First-principles data

monoclinic Ca5CdO6 (space group No. 8)
functional: DFT (PBEsol)
⟨d⟩ from the Ca site to its 5 NNs: 2.308 Å